Simulation summary

Task: estimate the RPBE result for WC (space group P$\bar{6}$m2, hexagonal) (WC prototype, isotropic in-plane tensile strain in (0001), out-of-plane dimension relaxed) (remark: not checked against measurements; in r2SCAN an instability sets in before the peak).
Answer: ideal biaxial strength (first maximum of the true stress) 65.7 GPa and biaxial engineering strain at peak stress 18 %

Task: estimate the DFT-r2SCAN result for GaSb (space group F$\bar{4}$3m, cubic) (biaxial tension, ε$_{xx}$ = ε$_{yy}$, σ$_{zz}$ = 0, z ⊥ (111)) (remark: not checked against measurements).
Answer: ideal biaxial strength (first maximum of the true stress) 9.37 GPa, biaxial engineering strain at peak stress 20 % and ideal-strength-to-biaxial-modulus ratio 0.075